Calculated properties

Within DFT-r2SCAN, Zr3TiAs2 in Immm is found to have a 4d-projected electron count per Zr site in the occupied bands of 3.2, a zirconium 4d band centre (filled states only, Fermi level at zero) of -2.21 eV, a 3d-projected electron count per Ti site in the occupied bands of 3.0, a titanium 3d band centre (filled states only, Fermi level at zero) of -1.57 eV, a 4s-projected electron count per As site in the occupied bands of 1.5 and an arsenic 4s band centre (filled states only, Fermi level at zero) of -12.07 eV.

Within DFT-r2SCAN, LaRu2SiP in I4mm is found to have a ħω_p of 4.01 eV, a root-mean-square Fermi velocity of 4.70 ×10⁵ m/s, a product of electrical resistivity ρ and carrier mean free path λ of 16.5 ×10⁻¹⁶ Ω m², a smallest principal plasma frequency of 3.26 eV, a largest principal plasma frequency of 5.20 eV and a ρλ along the most favorable axis of 10.5 ×10⁻¹⁶ Ω m².

Within r2SCAN+U, BiFe2SnO6 in P1 is found to have a C24 of 3.3 GPa, a C25 of -11.4 GPa, a C26 of -2.0 GPa, a C34 of 4.0 GPa, a C35 of -0.8 GPa and a C36 of -1.3 GPa.

Within DFT-r2SCAN, CaAuIn3 in P21/m is found to have an atomic volume of 25 Å³ per atom.

Ta2Nb3Ru3 in R3m was studied in DFT-r2SCAN, where its 5d-projected electron count per Ta site in the occupied bands equals 3.7, its tantalum 5d band centre (filled states only, Fermi level at zero) equals -3.15 eV, its 4d-projected electron count per Nb site in the occupied bands equals 4.2, its niobium 4d band centre (filled states only, Fermi level at zero) equals -2.83 eV, its 4d-projected electron count per Ru site in the occupied bands equals 7.2 and its ruthenium 4d band centre (filled states only, Fermi level at zero) equals -3.45 eV.

Pd4CuSn in C2/m was studied in DFT-r2SCAN, where its 450 nm reflectance equals 52 %, its 550 nm reflectance equals 58 %, its 633 nm reflectance equals 62 % and its 650 nm reflectance equals 63 %.

V4Al3 in I4/mmm was studied in DFT-r2SCAN, where its average interband ε₂ between 800 and 2500 nm equals 33.

Co2PdTe4 in Fd-3m was studied in DFT-r2SCAN, where its 3d-projected electron count per Co site in the occupied bands equals 8.0, its cobalt 3d band centre (filled states only, Fermi level at zero) equals -1.64 eV, its 4d-projected electron count per Pd site in the occupied bands equals 9.3, its palladium 4d band centre (filled states only, Fermi level at zero) equals -2.95 eV, its 5s-projected electron count per Te site in the occupied bands equals 1.8 and its tellurium 5s band centre (filled states only, Fermi level at zero) equals -11.77 eV.

Cm6WO12 in R-3 was studied in r2SCAN shifted to the HSE06 gap, where its threshold energy for direct absorption of 1 per micrometer equals 3.48 eV, its calculated absorption threshold measured from the band-gap energy equals 0.12 eV, its threshold energy for direct absorption of 10 per micrometer equals 4.08 eV, its absorption coefficient at 589 nm from direct transitions equals 0.00 per μm and its maximum theoretical PV efficiency for a 0.5-micrometer-thick absorber (direct absorption only) equals 1.3 %.

Co2NiSi in I-4m2 was studied in DFT-r2SCAN, where its atomic volume equals 11 Å³ per atom.

YZnAl in P63/mmc was studied in DFT-r2SCAN, where its ε″ (interband, 0.5 eV) equals 30, its ε″ (interband, 0.75 eV) equals 14, its ε″ (interband, 1 eV) equals 15, its ε″ (interband, 1.25 eV) equals 29, its ε″ (interband, 1.5 eV) equals 20 and its ε″ (interband, 2 eV) equals 11.

MnCu6Zn5 in Immm was studied in DFT-r2SCAN, where its zz component of the Mn electric-field-gradient tensor in its principal axis system equals 0.60 ×10²¹ V/m², its EFG asymmetry parameter η at the Mn site equals 0.08, its Mn quadrupolar coupling constant C_Q (absolute value) equals 4.76 MHz and its highest NQR transition frequency for Mn equals 1.43 MHz.

inverse trirutile Cr2WO6 was studied in r2SCAN+U, where its nearest-neighbour bond length d(W–O) equals 1.91 Å and its nearest-neighbour bond length d(Cr–O) equals 1.96 Å.

Ni2CrSnO6 in R3 was studied in r2SCAN+U, where its log-log slope of magnetic moment versus volume equals 0.27 and its hydrostatic bulk modulus equals 206 GPa.

Tl4CrBr7 in C2/m was studied in r2SCAN+U+rVV10, where its enthalpy of formation equals -0.9 eV per atom.

Within r2SCAN+rVV10, Cu(NH3)5F2·NH3 in P21 is found to have an effective mass of holes in the b direction of 22 m_0.

AgScO2 in P63/mmc was studied in DFT-r2SCAN, where its enthalpy of formation equals -2.5 eV per atom.

Within DFT-r2SCAN, Ta3AuC2 in P63/mmc is found to have a shear modulus of elasticity of 114 GPa, an elastic modulus of 298 GPa, a Poisson ratio of 0.30, a calculated density of 15.5 g/cm3, a hydrostatic bulk modulus of 252 GPa and an A^U of 0.18.

KHgF2 in Pm was studied in r2SCAN shifted to the HSE06 gap, where its refractive index in the long-wavelength limit equals 1.65, its ion-clamped dielectric constant equals 2.71, its n(589 nm) equals 1.69, its long-wavelength birefringence equals 0.228, its birefringence Δn at 589 nm equals 0.270 and its Abbe coefficient equals 22.

Rb2HfW3O12 in R-3m was studied in DFT-r2SCAN, where its average Bader charge of Rb equals 0.93 e, its average Bader charge of Hf equals 2.75 e, its average Bader charge of W equals 3.20 e and its average Bader charge of O equals -1.18 e.

Within DFT-r2SCAN, YMg3Ag2 in P63/mmc is found to have a volume-normalised absorption cross-section of a small spherical particle in water over 400–700 nm of 22 μm²/μm³ and a volume-normalised absorption cross-section of a small spherical particle in water over 700–1350 nm of 4.2 μm²/μm³.

Within DFT-r2SCAN, SrIr2Ga2 in P4/nmm is found to have a spectral extent of optical hyperbolicity of 0.00 eV and an average interband ε₂ between 800 and 2500 nm of 31.

C12H18BBrN3P in P-1 was studied in r2SCAN+rVV10, where its electron effective mass m_e* at 21° to [110] equals 31 m_0.

Within r2SCAN shifted to the HSE06 gap, BaMg2V2O8 in I41/acd is found to have a real part of the refractive index at 589 nm with the electric field perpendicular to c of 2.04 and a refractive index n_c at 589 nm of 2.00.